Calculated properties

InGaZnO4 quenched into the amorphous state at 3 K ps⁻¹, Zn atom (bonded to 4 O and 1 H; to 4 O without the defect; 2.18 Å from the defect) at an O vacancy with one H 3.7 Å away (charge -1; as H on metal; the missing O was bonded to 1 In, 1 Ga and 2 Zn; the metals nearest to the vacant site are Ga at 1.2 Å, Ga at 1.7 Å, Ga at 2.8 Å, Zn at 3.0 Å and In at 3.3 Å)
functional: HSE06 on r2SCAN geometries
remark: such values missed their lab check; a learned potential made the glass; it may ionize in a larger cell; metals trap two of the electrons, and in HSE06 such forms are almost never as stable as charge +1
⁶⁷Zn C_Q: -37.7 MHz